Computed values

When Br at the Te position (BrTe) in Ga2S2Te (space group I4_1md, #109) (1/6 substitution) is calculated with DFT (r2SCAN), the cell spin magnetic moment is 1 μB and the largest local magnetic moment (spin contribution) is 0.136 μB.
We ran OFR2 on a neutral missing Ga atom (VGa) (site 1 of 2) in AlGa2N3 (space group C222_1, #20) (48-atom supercell) and found that its cell spin magnetic moment is 3 μB and its largest local magnetic moment (spin contribution) is 0.473 μB.
We ran OFR2 on In at the Mn position (InMn) in SnMnTl2Cl6 (space group R-3, #148) (1/4 substitution) (remark: not the ground state; doubtful: the moment doesn't fit the electron count, so bands are partly filled on this k-mesh) and found that its cell spin magnetic moment is 15 μB and its largest local magnetic moment (spin contribution) is 4.442 μB.
When N at the O position (NO) in PtKO6I (space group P312, #149) (1/18 substitution) is calculated with DFT-PBEsol, the cell spin magnetic moment is 1 μB and the largest local magnetic moment (spin contribution) is 0.538 μB.
When Co at the Fe position (CoFe) in AlFeBi2O6 (space group R-3, #148) (1/4 substitution) is calculated with DFT (r2SCAN) (remark: not the ground state), the cell spin magnetic moment is 19 μB and the largest local magnetic moment (spin contribution) is 4.065 μB.
When a neutral missing Al atom (VAl) (site 1 of 2) in ordered In0.75Al0.25N (space group Pm, #6) (32-atom supercell) is calculated with DFT (LDA), the cell spin magnetic moment is 2.993 μB and the largest local magnetic moment (spin contribution) is 0.771 μB.
We ran DFT (r2SCAN) on a neutral missing Rb atom (VRb) in TiLiRb2Cl6 (space group P-3m1, #164) (30-atom supercell) and found that its cell spin magnetic moment is 2 μB and its largest local magnetic moment (spin contribution) is 0.594 μB.
We ran r2SCAN+rVV10 on Cr substituting for Sn in Ba4PbSn3O12 (space group Im-3m) (1 in 6) and found that its cell spin magnetic moment is 2 μB and its largest local magnetic moment (spin contribution) is 1.869 μB.
We ran DFT-PBEsol on a neutral O self-interstitial (O_i) in Fe2Sr2OS2F2 (space group I4/mmm, #139) (36-atom supercell) (remark: doubtful) and found that its cell spin magnetic moment is 26.88 μB.
When Ge at the vanadium position (Ge_V) in V2Cu3O8 (space group P-1, #2) (1/4 substitution) is calculated with DFT (r2SCAN) (remark: doubtful: two programs disagree under PBEsol), the cell spin magnetic moment is 5 μB.
We ran TASK on Mn at the Pb position (MnPb) (site 2 of 2) in Pb3O4 (space group Pbam, #55) (1/12 substitution) (remark: doubtful: the moment doesn't fit the electron count, so bands are partly filled on this k-mesh) and found that its cell spin magnetic moment is 3.547 μB and its largest local magnetic moment (spin contribution) is 3.747 μB.
When F at the O position (F_O) (site 2 of 4) in VZrO4 (space group C2/m, #12) (F doping level: 12.5%) is calculated with r2SCAN+D3(BJ), the cell spin magnetic moment is 3 μB and the largest local magnetic moment (spin contribution) is 1.597 μB.
We ran DFT-PBEsol on Sb at the Hg position (SbHg) in ZnHgMgS3 (space group C2, #5) (1/5 substitution) (remark: doubtful: it relaxed to a cell whose proportions differ from the given one's by over 8%) and found that its cell spin magnetic moment is 0.924 μB and its largest local magnetic moment (spin contribution) is 0.238 μB.
We ran hybrid DFT (HSE06) on a neutral missing Ag atom (VAg) in AgAuCa4N2 (space group Pm, #6) (32-atom supercell) (remark: doubtful) and found that its cell spin magnetic moment is 0.500 μB and its largest local magnetic moment (spin contribution) is 0.013 μB.
We ran DFT-PBEsol on Ge at the I position (GeI) in KIO2F2 (space group Pca2_1, #29) (1/4 substitution) and found that its cell spin magnetic moment is 1 μB and its largest local magnetic moment (spin contribution) is 0.231 μB.
We ran DFT (r2SCAN) on Ti substituting for Ta in half-Heusler TaCoSn (space group F-43m) (1 in 8) (remark: doubtful) and found that its cell spin magnetic moment is 0.409 μB and its largest local magnetic moment (spin contribution) is 0.088 μB.